Simulation summary

Crystal & Symmetry & Method & Result \\
\hline
orthorhombic Sn8PdLa4 & No. 25 & r2SCAN & Drude plasma energy ħΩ_p 3.25 eV; Fermi-surface rms average of v_F 5.77 ×10⁵ m/s; resistivity–mean free path product (ρλ) 28.9 ×10⁻¹⁶ Ω m²; lowest Drude plasma frequency 1.41 eV; maximum Drude plasma frequency 4.07 eV; electrical resistivity times electron mean free path (ρ·λ) for transport along the best axis 18.7 ×10⁻¹⁶ Ω m² \\
monoclinic AuPdF5 & No. 15 & r2SCAN & maximum spin moment within an atomic sphere 0.51 Bohr magnetons \\